Calculated properties

According to HSE06 on r2SCAN geometries, an O atom (bonded to 1 In and 2 Ga; 3.36 Å from the defect) at interstitial H (charge -1; as a hydroxyl; nearest metals Ga at 2.3 Å, In at 2.6 Å, Zn at 3.0 Å, Ga at 3.1 Å and In at 3.1 Å) in a-InGaZnO4 at a low density of 4.75 g/cm³ (remark: such values missed their lab check; a learned potential made the glass; metals trap two of the electrons, and in HSE06 such forms are almost never as stable as charge +1) has a ¹⁷O NMR quadrupolar coupling parameter C_Q of 5.56 MHz.